Q: What does HSE06 hybrid DFT give for La4Sc (I4/mmm, #139)?
A: The DOS within ~0.2 eV of EF is 1.059 states/eV per atom.

Q: What does r2SCAN meta-GGA give for Mg7In2Ga2(100) (C2/m, #12) (10.3 Å thick layer)?
A: The vacuum work function is 3.72 eV.

Task: estimate the PET-OMAD-S (machine-learned potential) result for a neutral S-on-Se antisite defect (S_Se) in ordered InGaS1.5Se1.5 (R3, #146) (40-atom supercell, referenced to the pure elements).
Answer: energy of formation -0.25 eV

Q: What does TM give for SrMgPtGa2(100) (Imm2, #44) (8.7 Å thick layer) (remark: doubtful: it includes the strain energy of another functional's geometry)?
A: The E_surf is 1.12 J/m^2.

Task: estimate the HSE06 hybrid DFT result for the (010) surface of K2BeO2 (P21/c) (5.7 Å film).
Answer: calculated smallest direct gap 2.940 eV

Q: What does r2SCAN meta-GGA give for In2ZrF6(010) (C2/m, #12) (7.7 Å thick layer)?
A: The E_vac − E_CBM is 3.30 eV.

Q: What does HSE06 hybrid DFT give for Pb2HgO2Cl2(110) (C2/m, #12) (11.0 Å thick layer)?
A: The calculated energy gap is 3.70 eV.

Q: What does HISS give for Pd5Se(010) (C2/m, #12) (10.8 Å thick layer) (remark: doubtful: it includes the strain energy of another functional's geometry)?
A: The E_surf is 0.97 J/m^2.

Task: estimate the OFR2 result for MoNi4 (I4/m).
Answer: DOS within ~0.4 eV of EF 1.077 states/eV per atom

Q: What does DFT (PBEsol) give for CaMnF6 (Fm-3m, #225)?
A: The formation energy is -2.93 eV atom⁻¹.

Q: What does r2SCAN meta-GGA give for Ca substituting for Y in YCu2Al3 (P6/mmm) (1 in 6)?
A: The DOS within ~0.4 eV of EF is 0.245 states/eV per atom.

Task: estimate the DFT (PBEsol) result for As substituting for Si (As_Si) in La3FeAl3Si2 (P31m, #157) (sublattice concentration 1/6).
Answer: substitution energy -1.14 eV